DFT results

According to r2SCAN, BaSrGa2Se5 (space group Pca21) has a ΔEf of -1.50 eV per atom.

According to r2SCAN+rVV10, ScNiAg3Bi3 (space group P3m1) has a ΔEf of -0.13 eV per atom.

At the r2SCAN level, Cd2Sc2O5 (space group Cmcm) shows a ΔEf of -2.64 eV per atom.

At the r2SCAN level, Fe4CoB3 (space group Cmcm) shows a ΔEf of -0.22 eV per atom.